| crystal | symmetry | method | remark | magnetic moment [μB/atom] |
|---|---|---|---|---|
| Rb₄CaO₃ | Cc | r²SCAN | - | 0.00 |
| zircon-type ThGeO₄ | - | HSE | - | 0.00 |
| K4Dy3BiS8 | R-3m | r²SCAN | 4f moments left out | 0.00 |
| AlB₂ | Immm | r²SCAN | - | 0.00 |
| PdCu₂Te | I4/mmm | r²SCAN | - | 0.00 |
| ordered W₀.₅Mo₀.₅Se₂ | Pmma | rev-vdW-DF2 | - | 0.00 |
| Mg2Ti8N11 | P-1 | r²SCAN | - | 0.00 |
| LiCa₄Ga₆Al₆ | Im-3m | r²SCAN | - | 0.00 |
| Rb₂MgCl₄ | Pnma | r²SCAN | - | 0.00 |
| Pb2MgMn2Se3Br4 | C2/m | r²SCAN+U+rVV10 | - | 0.00 |
| Ba₂OsIr₃B₄ | P-4m2 | r²SCAN | - | 0.00 |
| Cs2SnTe3 | P-1 | HSE | - | 0.00 |
| ZnIn₂SnN₄ | Pmn2₁ | r²SCAN | - | 0.00 |
| MgZnO2 | P4/nmm | r²SCAN | - | 0.00 |
| SiN | Pbca | r²SCANh | - | 0.00 |
| PmCu₂BS₄ | P3₁21 | r²SCAN | 4f moments left out | 0.00 |
| LiTiRu₂ | Fm-3m | r²SCAN | - | 0.00 |
| Co₃RuGa₄ | Im-3m | GGA-PBEsol | - | 0.00 |
| MoAlGe | Fdd2 | revTPSS | - | 0.00 |
| La₄PtGa₁₂ | Im-3m | r²SCAN | - | 0.00 |
| Y₃TaInAlSi₄ | Pm | r²SCAN | - | 0.00 |
| HgZnAsCl | Pna2₁ | r²SCAN | - | 0.00 |
| Sc₃Mg₇N₂ | P-3m1 | r²SCAN | the magnetic order is undecided | 0.00 |
| Sc₃Hf₂WOs₆ | P-3m1 | r²SCAN | - | 0.00 |
| VMnRuSi | F-43m | r²SCAN | - | 0.00 |
| Li₂Cd | P6₂22 | r²SCAN | - | 0.00 |
| Sc₃V₅N | P4/mmm | r²SCAN | the magnetic order is undecided | 0.00 |
| Ba₂BeTe₃ | Pnma | r²SCAN | - | 0.00 |
| ordered MgTe₀.₅S₀.₅ | Pna2₁ | r²SCAN+rVV10 | - | 0.00 |
| Y3Te2Se2 | C2/m | r²SCAN+rVV10 | - | 0.00 |
| CuB₂O₄ | P4₂/mnm | r²SCAN+U | - | 0.00 |
| PaCuC₂ | P4/nmm | r²SCAN | - | 0.00 |